Simulation summary

Q: What does r²SCAN give for CuOSSc (space group R-3m)?
A: The rms displacement along one axis at 0 K (Cu) is 0.051 Å, the rms displacement along one axis at 0 K (Sc) is 0.043 Å, the rms displacement along one axis at 0 K (O) is 0.055 Å and the rms displacement along one axis at 0 K (S) is 0.049 Å.

Q: What does r²SCAN give for Na<sub>3</sub>PaS<sub>6</sub>Sn<sub>2</sub> (space group C2/m)?
A: The rms displacement along one axis at 0 K (Na) is 0.077 Å, the rms displacement along one axis at 0 K (Pa) is 0.031 Å, the rms displacement along one axis at 0 K (Sn) is 0.048 Å and the rms displacement along one axis at 0 K (S) is 0.058 Å.